DFT results

Crystal; System; Method; Remark; Result
bare C54-phase TiSi2(001); "surface Ti atom (bonded to 6 Si, and to O of the adsorbate; 0.1 Å below the adsorbate-free surface's top heavy atom) beside reacted Mo(CO)6 (split into C6MoO5 (on Si and Ti) and O (on Si and Ti)), coverage = 0.64/nm2"; r2SCAN ΔSCF on r2SCAN+rVV10 geometries; "its lab check passed, but had no case like this; the thin slab distorts; the surface is metastable, as it has a lower form; its calibration, in a metal, may not carry over; other products may be lower"; BE(Ti 2p3/2) relative to the Fermi edge with single-line experimental calibration 453.78 eV
TiN(001)/m-HfO2(010)/TiN(001) stack with 7.5 extra O atoms per nm²; "Ti atom (bonded to 3 O at 1.92 to 2.19 Å and 3 N at 2.12 to 2.25 Å; bonded to the added O; 0.4 Å outside the electrode's outer plane) at O on N's site (0.3 Å into the electrode from the electrode's outer plane) in a stack"; LAK ΔSCF on r2SCAN geometries; "atoms' shifts narrowly missed their lab check; one small model of the interface"; "Ti 2p3/2 CEBE (zero at EF, scale calibrated to one measured line) 456.23 eV; Ti 2p XPS chemical shift from the mean line of the electrode interior in the defect-free stack 1.21 eV"
O-covered Ir(111) (0.25 ML, fcc sites, 2×2); "Ti atom (in Br3Ti; bonded to 3 Br, and to 2 O of the surface) of reacted TiBr4 (split into Br3Ti (on Ir and O) and Br (on Ir)), coverage = 0.98/nm2"; PBEsol ΔSCF on r2SCAN+rVV10 geometries; "its lab check passed, but had no case like this; its calibration, in a metal, may not carry over; other products may be lower; less sure for a transition metal in a compound"; BE(Ti 2p3/2) relative to the Fermi edge with single-line experimental calibration 455.17 eV
TiN(111)/orthorhombic Hf0.5Zr0.5O2/TiN(111) stack with 5.6 additional O atoms per nm²; "Ti atom (bonded to 5 N at 2.04 to 2.15 Å and 1 O at 2.23 Å; bonded to the added O; 2.3 Å into the electrode from the electrode's outer plane that the polarization points towards) at O on N's site (3.5 Å into the electrode from the electrode's outer plane that the polarization points towards) in a stack"; LAK ΔSCF on r2SCAN geometries; "atoms' shifts narrowly missed their lab check; one small model of the interface; the oxide has a head-to-head domain wall"; "Ti 2p3/2 CEBE (zero at EF, scale calibrated to one measured line) 454.93 eV; Ti 2p XPS chemical shift from the mean line of the electrode interior in the defect-free stack -0.09 eV"
hydroxylated anatase TiO2(001) surface (4.7 terminal OH/nm²); "surface Ti atom (bonded to 6 O; 1.4 Å below the adsorbate-free surface's top heavy atom) beside the adsorbed product of the step O-H* + Ti(OEt)4 → O-Ti(OEt)3* + EtOH, coverage = 0.78/nm2"; PBEsol ΔSCF on r2SCAN+rVV10 geometries; "its lab check passed, but had no case like this; the real surface's full reconstruction is left out; its calibration, in a metal, may not carry over; the product may have lower forms; less sure for a transition metal in a compound"; Ti 2p3/2 BE (vs. E_vac of the adsorbate-free surface, one-point calibration to experiment) 462.68 eV
H-terminated Ge(100)-(2×1) (one H per dimer atom); "Ti atom (in C6H18N3Ti; bonded to 3 N, and to Ge of the surface) of the adsorbed product of the step Ge-H* + Ti(NMe2)4 → Ge-Ti(NMe2)3* + HNMe2, coverage = 0.78/nm2"; PBEsol ΔSCF on r2SCAN+rVV10 geometries; "its lab check passed, but had no case like this; its calibration, in a metal, may not carry over; the product may have lower forms; less sure, as electrons probably drifted into a level that the hole pulls down; less sure for a transition metal in a compound"; Ti 2p3/2 BE (vs. E_vac of the adsorbate-free surface, one-point calibration to experiment) 459.91 eV
amorphous Al2O3 with 7.2 OH per nm²; Ti atom (bonded to 4 O, and to O of the surface) of intact adsorbed Ti(OiPr)4, coverage 0.45 per nm²; HSE06 ΔSCF on r2SCAN+rVV10 geometries; "its lab check passed, but had no case like this; one small patch, and a learned potential made the glass; the surface is metastable, as it has a lower form; its calibration, in a metal, may not carry over; a bond of the surface opens; less sure, as electrons probably drifted into a level that the hole pulls down; less sure for a transition metal in a compound"; Ti 2p3/2 BE (vs. E_vac of the adsorbate-free surface, one-point calibration to experiment) 463.42 eV